First-principles data

Ta(110) (Im-3m)/HfPdSn(110) (F-43m) interface
functional: r2SCAN+rVV10
remark: this method failed a lab check: work of separation
work of interfacial separation: 4.24 J m-2